Simulation summary

amorphous HfO2 film surface with an areal OH density of 6.7/nm², reaction [C7H5O2]* + HfCl4 → Cl* + [C7H5O2]HfCl3* at a full inhibitor layer of benzoic acid (bound by PhCOOH + OH* → C7H5O2* + H2O; 5.0 per nm²), 1.19 nm² cell, gas at 10 Pa | transition-state theory on optB88-vdW//r2SCAN+rVV10 (remark: not checked against measurements; from a constrained structure, not a true saddle; one patch of a glass that a learned potential made; with estimated vibrations) | Arrhenius activation energy of the reaction from the adsorbed state (250 °C): 3.68 eV | log10 of the rate constant of the reaction from the adsorbed state in s⁻¹ (250 °C): -24.0 | log10 of the reaction probability per collision (250 °C): -36.1
bare Cu(111), reaction SiH2(NEt2)2 → C8H21N2Si* + H* (by C-H scission; SiH2(NEt2)2 = bis(diethylamino)silane) at a full inhibitor layer of butanethiol (bound by BuSH → C4H9S* + ½ H2; 6.1 per nm²), 1.48 nm² cell, gas at 10 Pa | transition-state theory on optB88-vdW//r2SCAN+rVV10 (remark: not checked against measurements; a surface atom is drawn up, over an unknown barrier; from a constrained structure, not a true saddle; with estimated vibrations) | Arrhenius activation energy of the reaction from the adsorbed state (250 °C): 3.06 eV | log10 of the rate constant of the reaction from the adsorbed state in s⁻¹ (250 °C): -17.3 | log10 of the reaction probability per collision (250 °C): -30.5